We ran DFT-r2SCAN on Cd2Sb2O7 (space group Imma) and found that its electrons per atom (filled shells, Cd 4d) is 9.9, its band centre from the valence band top (filled shells, Cd 4d) is -6.34 eV, its electrons per atom (filled shells, Sb 5s) is 0.6, its band centre from the valence band top (filled shells, Sb 5s) is -8.42 eV, its electrons per atom (filled shells, Sb 5p) is 1.1 and its band centre from the valence band top (filled shells, Sb 5p) is -4.97 eV. We ran DFT-r2SCAN on La4NiAg3 (space group Pmm2) and found that its electrons per atom (filled shells, La 5d) is 2.3, its band centre from the Fermi level (filled shells, La 5d) is -1.60 eV, its electrons per atom (filled shells, La 4f) is 0.1, its band centre from the Fermi level (filled shells, La 4f) is -1.54 eV, its electrons per atom (filled shells, Ni 3d) is 8.9 and its band centre from the Fermi level (filled shells, Ni 3d) is -1.73 eV. We ran DFT-r2SCAN on YbFeNiGe2 (space group I-4m2) and found that its electrons per atom (filled shells, Yb 5d) is 2.0, its band centre from the Fermi level (filled shells, Yb 5d) is -4.10 eV, its electrons per atom (filled shells, Yb 4f) is 13.7, its band centre from the Fermi level (filled shells, Yb 4f) is -0.32 eV, its electrons per atom (filled shells, Fe 3d) is 6.7 and its band centre from the Fermi level (filled shells, Fe 3d) is -2.61 eV. We ran DFT-r2SCAN on Ni3Pt2 (space group P-1) and found that its electrons per atom (filled shells, Ni 3d) is 8.7, its band centre from the Fermi level (filled shells, Ni 3d) is -2.23 eV, its electrons per atom (filled shells, Pt 5d) is 9.0 and its band centre from the Fermi level (filled shells, Pt 5d) is -3.78 eV. When NaRuMo2O8 (space group C2/m) is calculated with r2SCAN+U, the electrons per atom (filled shells, Ru 4d) is 6.1, the band centre from the valence band top (filled shells, Ru 4d) is -2.79 eV, the electrons per atom (filled shells, Mo 4d) is 3.4, the band centre from the valence band top (filled shells, Mo 4d) is -5.87 eV, the electrons per atom (filled shells, O 2p) is 4.8 and the band centre from the valence band top (filled shells, O 2p) is -4.54 eV. We ran DFT-r2SCAN on Pd8Ga2Al (space group C2/m) and found that its electrons per atom (filled shells, Pd 4d) is 9.3, its band centre from the Fermi level (filled shells, Pd 4d) is -2.91 eV, its electrons per atom (filled shells, Ga 4s) is 1.1, its band centre from the Fermi level (filled shells, Ga 4s) is -7.17 eV, its electrons per atom (filled shells, Ga 4p) is 2.0 and its band centre from the Fermi level (filled shells, Ga 4p) is -3.93 eV. We ran r2SCAN+rVV10 on Rb2MnS2 (space group Ibam) and found that its electrons per atom (filled shells, Rb 4p) is 6.0, its band centre from the valence band top (filled shells, Rb 4p) is -11.05 eV, its electrons per atom (filled shells, Mn 3d) is 5.4, its band centre from the valence band top (filled shells, Mn 3d) is -2.11 eV, its electrons per atom (filled shells, S 3p) is 5.2 and its band centre from the valence band top (filled shells, S 3p) is -2.00 eV. We ran DFT-r2SCAN on Ni3AlB (space group P63/mmc) and found that its electrons per atom (filled shells, Ni 3d) is 8.8, its band centre from the Fermi level (filled shells, Ni 3d) is -2.22 eV, its electrons per atom (filled shells, Al 3p) is 2.4, its band centre from the Fermi level (filled shells, Al 3p) is -3.85 eV, its electrons per atom (filled shells, B 2p) is 2.7 and its band centre from the Fermi level (filled shells, B 2p) is -5.29 eV. When C9H16B9CoP2 (space group P-1) is calculated with r2SCAN+rVV10, the electrons per atom (filled shells, P 3p) is 3.1, the band centre from the valence band top (filled shells, P 3p) is -3.38 eV, the electrons per atom (filled shells, H 1s) is 0.8 and the band centre from the valence band top (filled shells, H 1s) is -4.55 eV. We ran DFT-r2SCAN on Ti5Co4Ag (space group P4/mmm) and found that its electrons per atom (filled shells, Ti 3d) is 2.9, its band centre from the Fermi level (filled shells, Ti 3d) is -2.11 eV, its electrons per atom (filled shells, Co 3d) is 7.8, its band centre from the Fermi level (filled shells, Co 3d) is -2.61 eV, its electrons per atom (filled shells, Ag 4d) is 9.7 and its band centre from the Fermi level (filled shells, Ag 4d) is -5.32 eV. We ran DFT-r2SCAN on MnCo5 (space group C2/m) and found that its electrons per atom (filled shells, Mn 3d) is 5.8, its band centre from the Fermi level (filled shells, Mn 3d) is -2.35 eV, its electrons per atom (filled shells, Co 3d) is 7.7 and its band centre from the Fermi level (filled shells, Co 3d) is -3.10 eV. When Sr3Pd7B2 (space group R-3m) is calculated with DFT-r2SCAN, the electrons per atom (filled shells, Pd 4d) is 9.3, the band centre from the Fermi level (filled shells, Pd 4d) is -3.35 eV, the electrons per atom (filled shells, B 2p) is 2.4 and the band centre from the Fermi level (filled shells, B 2p) is -4.43 eV. We ran r2SCAN+rVV10 on Sn3Bi2Sb6 (space group R-3m) and found that its electrons per atom (filled shells, Sn 5s) is 1.7, its band centre from the Fermi level (filled shells, Sn 5s) is -6.84 eV, its electrons per atom (filled shells, Sn 5p) is 2.2, its band centre from the Fermi level (filled shells, Sn 5p) is -3.61 eV, its electrons per atom (filled shells, Bi 6s) is 1.9 and its band centre from the Fermi level (filled shells, Bi 6s) is -11.03 eV. We ran DFT-r2SCAN on ErNiGe2 (space group Immm) and found that its electrons per atom (filled shells, Er 5d) is 2.3, its band centre from the Fermi level (filled shells, Er 5d) is -3.19 eV, its electrons per atom (filled shells, Ni 3d) is 8.9, its band centre from the Fermi level (filled shells, Ni 3d) is -2.47 eV, its electrons per atom (filled shells, Ge 4s) is 1.4 and its band centre from the Fermi level (filled shells, Ge 4s) is -9.08 eV. When Cu6NbVSe8 (space group P-42m) is calculated with DFT-r2SCAN, the electrons per atom (filled shells, Cu 3d) is 9.7, the band centre from the valence band top (filled shells, Cu 3d) is -2.39 eV, the electrons per atom (filled shells, Nb 4d) is 4.2, the band centre from the valence band top (filled shells, Nb 4d) is -3.27 eV, the electrons per atom (filled shells, V 3d) is 3.9 and the band centre from the valence band top (filled shells, V 3d) is -2.48 eV. We ran DFT-r2SCAN on Sc3PtIn3Sn2 (space group P-62m) and found that its electrons per atom (filled shells, In 5p) is 2.3, its band centre from the Fermi level (filled shells, In 5p) is -3.98 eV, its electrons per atom (filled shells, Sn 5s) is 1.3, its band centre from the Fermi level (filled shells, Sn 5s) is -8.34 eV, its electrons per atom (filled shells, Sn 5p) is 3.1 and its band centre from the Fermi level (filled shells, Sn 5p) is -3.26 eV. When Y3NTe3 (space group Pnma) is calculated with r2SCAN+rVV10, the electrons per atom (filled shells, Te 5p) is 4.6 and the band centre from the valence band top (filled shells, Te 5p) is -2.26 eV. We ran r2SCAN+U on Rb3SrCe2O6 (space group C2/m) and found that its electrons per atom (filled shells, O 2p) is 5.0 and its band centre from the Fermi level (filled shells, O 2p) is -3.33 eV. We ran DFT-r2SCAN on BaIrAgIn2 (space group P4/mmm) and found that its electrons per atom (filled shells, Ba 5p) is 6.0, its band centre from the Fermi level (filled shells, Ba 5p) is -14.65 eV, its electrons per atom (filled shells, Ir 5d) is 8.2, its band centre from the Fermi level (filled shells, Ir 5d) is -2.62 eV, its electrons per atom (filled shells, Ag 4d) is 9.9 and its band centre from the Fermi level (filled shells, Ag 4d) is -4.38 eV. We ran DFT-r2SCAN on La5Ni2Bi (space group I4/mcm) and found that its electrons per atom (filled shells, Bi 6s) is 1.6, its band centre from the Fermi level (filled shells, Bi 6s) is -11.01 eV, its electrons per atom (filled shells, Bi 6p) is 3.6 and its band centre from the Fermi level (filled shells, Bi 6p) is -2.62 eV. When AuZn2 (space group Cmcm) is calculated with DFT-r2SCAN, the electrons per atom (filled shells, Au 5d) is 9.8, the band centre from the Fermi level (filled shells, Au 5d) is -5.27 eV, the electrons per atom (filled shells, Zn 3d) is 10 and the band centre from the Fermi level (filled shells, Zn 3d) is -7.87 eV. When C2H10Cl4CuN2 (space group P21/c) is calculated with r2SCAN+rVV10, the electrons per atom (filled shells, C 2p) is 2.9, the band centre from the valence band top (filled shells, C 2p) is -6.12 eV, the electrons per atom (filled shells, Cl 3p) is 5.6 and the band centre from the valence band top (filled shells, Cl 3p) is -2.23 eV. When Ba3Au4Sb4 (space group Immm) is calculated with r2SCAN+rVV10, the electrons per atom (filled shells, Ba 5p) is 6.0, the band centre from the Fermi level (filled shells, Ba 5p) is -13.77 eV, the electrons per atom (filled shells, Au 5d) is 9.7, the band centre from the Fermi level (filled shells, Au 5d) is -4.68 eV, the electrons per atom (filled shells, Sb 5s) is 1.8 and the band centre from the Fermi level (filled shells, Sb 5s) is -9.25 eV. When Rb2PaNp2Se6 (space group C2/m) is calculated with r2SCAN+rVV10, the electrons per atom (filled shells, Rb 4p) is 6.0, the band centre from the valence band top (filled shells, Rb 4p) is -11.92 eV, the electrons per atom (filled shells, Pa 6d) is 2.4, the electrons per atom (filled shells, Pa 5f) is 1.8, the band centre from the valence band top (filled shells, Pa 5f) is -1.00 eV and the electrons per atom (filled shells, Np 6d) is 1.9. When Na3CrO4 (space group P21) is calculated with r2SCAN+U, the electrons per atom (filled shells, Cr 3d) is 3.9, the band centre from the valence band top (filled shells, Cr 3d) is -5.01 eV, the electrons per atom (filled shells, O 2p) is 5.0 and the band centre from the valence band top (filled shells, O 2p) is -3.88 eV. We ran r2SCAN+rVV10 on CsCd2InBr8 (space group P-1) and found that its electrons per atom (filled shells, Cs 5p) is 6.0, its band centre from the valence band top (filled shells, Cs 5p) is -6.64 eV, its electrons per atom (filled shells, Cd 4d) is 10, its band centre from the valence band top (filled shells, Cd 4d) is -7.17 eV, its electrons per atom (filled shells, In 5s) is 0.9 and its band centre from the valence band top (filled shells, In 5s) is -5.75 eV. We ran DFT-r2SCAN on YBi3O6 (space group R-3) and found that its electrons per atom (filled shells, O 2p) is 5.0 and its band centre from the valence band top (filled shells, O 2p) is -2.34 eV. When Pt6AuB3 (space group P1) is calculated with DFT-r2SCAN, the electrons per atom (filled shells, Pt 5d) is 8.9, the band centre from the Fermi level (filled shells, Pt 5d) is -3.88 eV, the electrons per atom (filled shells, Au 5d) is 9.7, the band centre from the Fermi level (filled shells, Au 5d) is -4.17 eV, the electrons per atom (filled shells, B 2p) is 2.4 and the band centre from the Fermi level (filled shells, B 2p) is -5.39 eV. When KPtS2O9 (space group P-1) is calculated with DFT-r2SCAN, the electrons per atom (filled shells, K 3p) is 6.0, the band centre from the Fermi level (filled shells, K 3p) is -11.32 eV, the electrons per atom (filled shells, Pt 5d) is 8.0, the band centre from the Fermi level (filled shells, Pt 5d) is -3.60 eV, the electrons per atom (filled shells, S 3p) is 1.3 and the band centre from the Fermi level (filled shells, S 3p) is -6.73 eV. When RbGdHgS3 (space group Cmcm) is calculated with r2SCAN+rVV10, the electrons per atom (filled shells, Rb 4p) is 6.0, the band centre from the valence band top (filled shells, Rb 4p) is -10.20 eV, the electrons per atom (filled shells, Gd 5d) is 1.9, the electrons per atom (filled shells, Gd 4f) is 7.1, the band centre from the valence band top (filled shells, Gd 4f) is -4.06 eV and the electrons per atom (filled shells, Hg 5d) is 9.9. When Ca3AuIn3Si2 (space group P-62m) is calculated with DFT-r2SCAN, the electrons per atom (filled shells, Si 3p) is 3.6 and the band centre from the Fermi level (filled shells, Si 3p) is -2.45 eV. We ran DFT-r2SCAN on Pd8Si2Sb (space group C2/m) and found that its electrons per atom (filled shells, Sb 5p) is 3.3 and its band centre from the Fermi level (filled shells, Sb 5p) is -4.26 eV.